r2SCAN+rVV10 predicts that the reaction Ge-O + HCl → Ge-Cl + H-O of one molecule with one Ge-O bond in amorphous GeO2 (at one 1.74 Å bond picked as typical, with the attacked Ge bonded to 4 O, and the leaving O to 2 Ge at an angle of 127° to the bond) (remark: this method missed its lab check on reaction energies; a learned potential made the glass; the attacked bond doesn't fully break) has a Gibbs energy of reaction Δ$_{r}$G (25 °C, all partial pressures 1 bar) of 0.80 eV, a Gibbs energy of reaction Δ$_{r}$G (400 °C, all partial pressures 1 bar) of 1.38 eV and a Gibbs energy of reaction Δ$_{r}$G (900 °C, all partial pressures 1 bar) of 2.13 eV.
r2SCAN+rVV10 gives the reaction W-O + HBr → W-Br + H-O of one molecule with one W-O bond in amorphous WO3 (at one 2.02 Å bond picked for a low transition state, with the attacked W bonded to 5 O, and the leaving O to 2 W at an angle of 145° to the bond) (remark: this method missed its lab check on reaction energies; a learned potential made the glass; other bonds change too; its cells are open ones, with large voids; the search is unsure in glasses with a metal; the molecule splits at another bond first; the attacked bond doesn't fully break) a Gibbs energy of reaction Δ$_{r}$G (25 °C, all partial pressures 1 bar) of -0.26 eV, a Gibbs energy of reaction Δ$_{r}$G (400 °C, all partial pressures 1 bar) of 0.32 eV and a Gibbs energy of reaction Δ$_{r}$G (900 °C, all partial pressures 1 bar) of 1.06 eV.